DFT results

Formula & Symmetry & Case & Functional & Remark & Result & measured \\
\hline
Au5Sn & R32 & +0.75% uniaxial strain along [0001] & PBEsol & doubtful: the k-mesh, or the interpolation on it, may be too coarse & energy relative to the unstrained cell 0.364 meV/atom; uniaxial stress, positive in tension 0.955 GPa & - \\
MgZn4O5 & I-4 & - & LDA & - & formation energy -2.09 eV per atom & - \\
BaPb3S4 & Cmmm & - & DSH & - & calculated smallest direct gap 1.442 eV & - \\
YScO4 & Cm & at 3 GPa & LDA & - & volume 11.0 Å³ per atom & - \\
PtO2 & P63mc & +2% biaxial strain in the (0001) plane & rev-vdW-DF2 & without LO-TO splitting & highest zone-center phonon frequency 554 cm⁻¹ & unstrained PtO2 (α, P-3m1): highest zone-centre phonon 560 cm⁻¹ (Eg, highest of Raman-active modes only, Raman scattering) \\
Zr$_{4}$NiCu & P4/mmm, tetragonal & - & HSE06 & - & calculated band gap 0.00 eV & - \\
Na$_{7}$NbO$_{6}$ & R3, rhombohedral & - & MACE-MPA-0 (machine-learned potential) & - & volume 13.6 Å³ per atom & - \\
Ba$_{2}$CaNbO$_{6}$ & C2/m, monoclinic & -4.5% uniaxial strain along [100] & r2SCAN & - & longest distance from Nb to its first shell of neighbours 1.988 Å; mean transverse strain 1.337 % & - \\
Cd$_{2}$GaBiO$_{6}$ & R3, rhombohedral & - & PBEsol & - & shear modulus (Hill average) 60.18 GPa; Young's modulus (Hill average) 158.8 GPa; elastic constant C11 268.5 GPa; elastic constant C12 135.9 GPa; elastic constant C13 94.38 GPa; elastic constant C33 175.9 GPa & - \\
InAl2NAs2 & Imm2 & -2.25% biaxial strain in the (100) plane & PET-OMat-S (machine-learned potential) & - & lowest optical phonon at the zone centre (negative if imaginary) 97.51 cm⁻¹ & - \\
Sc$_{2}$HfCu$_{2}$ & P$\bar{3}$m1, trigonal & - & PET-MAD-S 1.6 (machine-learned potential) & - & lowest optical phonon at the zone centre (negative if imaginary) 109.0 cm⁻¹ & - \\
YAu & Cmcm, orthorhombic & - & HSE12 & - & density of states within about 0.2 eV of the Fermi level 0.590 states/eV per atom; mean Fermi velocity 4.355 10⁵ m/s & - \\